r2SCAN on HSE06 geometries predicts that a substitutional Ag dopant in silicon (Si) (charge -2, spin 1/2, about C1 symmetry, nucleus: Si with 3 Si at 2.32 to 2.36 Å and 1 Ag at 2.44 Å, with the most spin) has a Voronoi atomic spin population ρ of 0.245 electrons.